surface-bound Nb(CH3O)5 on silicon-terminated NbSi2(10-12); optB88-vdW//rev-vdW-DF2 (remark: the same calculation in rev-vdW-DF2 missed its lab check); ΔE_ads (negative for stable adsorption): -2.50 eV; formation energy w.r.t. Nb(s) + CH4(g) + H2O(g) + H2(g): -0.47 eV
amorphous HfO2 with 6.7 OH/nm², tetrakis(dimethylamido)hafnium adsorbed on a full inhibitor layer of trimethoxy(propyl)silane (bound by Si(nPr)(OMe)3 + H* → SiC5H13O2* + CH4O; 2.5 per nm²), 1.19 nm² cell; transition-state theory on ωB97M-V//r²SCAN+rVV10 (remark: not checked against measurements; one patch of a glass that a learned potential made; with estimated vibrations); 150 °C rate constant for desorption as the intact molecule, as log10(k/s⁻¹): 11.1; 250 °C rate constant for desorption as the intact molecule, as log10(k/s⁻¹): 12.6
a 3-atom Ru cluster on graphene, lowest heaped or upright form; r²SCAN+rVV10; shortest Ru-Ru internuclear distance in the cluster: 2.24 Å; shortest distance to a surface C atom: 2.07 Å; total Bader charge of the cluster: 0.64 e; Σm_Hirshfeld over the cluster atoms (spin only): 2.0 μB; binding energy of the cluster to the surface, relative to the free cluster in the same frozen geometry (positive if bound): 2.51 eV
underdense amorphous InGaZnO4 of density 5.53 g/cm³, Zn atom (neighbours O at 1.89, 1.99 and 2.00 Å; H at 1.63 Å; nearest metal Zn at 2.77 Å; 1.63 Å from the defect) at interstitial H (charge -1; as H on metal; nearest metals Zn at 1.6 Å, Zn at 1.7 Å, Zn at 2.5 Å, Zn at 2.9 Å and Zn at 3.1 Å); r2SCAN (remark: not checked against measurements; a learned potential made the glass; usually not the lowest form at this charge; includes a lasting rearrangement of the glass; without the cell's charged background, about 0.2 eV higher per unit of positive charge; with the core hole its sign may differ); initial-state Zn 1s core-level binding energy shift relative to the Zn average in the defect-free film: 0.51 eV; initial-state ΔBE(Zn 1s) vs. the same atom without the defect: 0.08 eV
surface decomposition of Ta(C2H5)I4* to Ta(C2H4)I4* + H* on the Al termination of Al3Ta(110); harmonic transition-state theory on r²SCAN+rVV10//rev-vdW-DF2 (remark: the same calculation in rev-vdW-DF2 missed its lab check on barriers); log10(k_f/s⁻¹) at 200 °C: -0.7; log10(k_f/s⁻¹) at 300 °C: 1.6; log10(k_f/s⁻¹) at 400 °C: 3.2
Pt3O4 in Pm-3n; rev-vdW-DF2 (remark: open d shells are described poorly without a U); d_min(O-O): 2.811 Å; d_min(O-Pt): 1.988 Å; d_min(Pt-Pt): 2.811 Å
InMe3 adsorbed on α-cristobalite SiO2(101) with 4.9 Si-CH3 per nm², coverage 0.61 per nm², intact; r²SCAN+rVV10; E_def,surf: 0.04 eV; adsorbate deformation energy: 0.02 eV; interaction energy between the distorted adsorbate and distorted surface: -0.56 eV; adsorption energy contribution from nonlocal vdW correlation: -0.34 eV
amorphous Al2O3 with 7.2 OH/nm², inhibitor layer of butylsilane (bound by SiH3(nBu) + H* → SiC4H11* + H2), 1.11 nm² cell; rev-vdW-DF2//r²SCAN+rVV10 (remark: r2SCAN+rVV10 missed its lab check on layers' densities and losses; one patch of a glass that a learned potential made; sensitive to the site; the slab has a lower form); number of molecules per unit area at saturation (until sites run out or further molecules gain over 0.5 eV less than the first): 3.6 molecules per nm²
the gas-phase dissociation InMe2(OPh) → InMe(OPh) + CH3; B2GP-PLYP-D3(BJ)//ωB97X-D3(BJ) (remark: not checked against measurements); bond dissociation energy at 0 K: 2.60 eV
amorphous indium zinc oxide with an atomic In:Zn ratio of 1:2, O atom (bonded to 2 In and 1 Zn; 3.47 Å from the defect) at interstitial H (charge -1; as a hydroxyl; nearest metals Zn at 2.4 Å, Zn at 2.5 Å, In at 2.6 Å, In at 2.6 Å and In at 2.8 Å); r2SCAN (remark: not checked against measurements; a learned potential made the glass; it may ionize in a larger cell; metals trap two of the electrons, and in HSE06 such forms are almost never as stable as charge +1; includes a lasting rearrangement of the glass; without the cell's charged background, about 0.2 eV higher per unit of positive charge; with the core hole its sign may differ); initial-state O 1s core-level binding energy shift relative to the O average in the defect-free film: -0.59 eV; initial-state ΔBE(O 1s) vs. the same atom without the defect: -0.13 eV
TiI4 on an otherwise clean Cu(111) surface, coverage 1.14 per nm², intact; r²SCAN+rVV10; min. d(Ti–Cu), adsorbate Ti to surface Cu: 2.35 Å; min. d(I–Cu), adsorbate I to surface Cu: 2.63 Å; largest change in iodine-titanium bond length on adsorption: 0.368 Å
amorphous TiO2 with 4.1 OH per nm², carrying the product of O-H* + MoF6 → O-MoF5* + HF (with that O pulled off the surface in the product's settled form), reaction MoOF5* + H2 → MoHOF4* + HF, 1.46 nm² cell, gas at 10 Pa; transition-state theory on optB88-vdW//r²SCAN+rVV10 (remark: not checked against measurements; one patch of a glass that a learned potential made; the precursor's own reaction is doubtful; the reference surface relaxed to a lower form; the surface rearranged as it relaxed); log10 of the reverse rate constant in s⁻¹ at 250 °C: 9.4; Arrhenius activation energy of the gaseous product's desorption step, 250 °C: 0.39 eV; log10 of the desorption rate constant of the gaseous product in s⁻¹ at 250 °C: 12.2; log10 of the fraction of impinging molecules that react at 250 °C: -17.7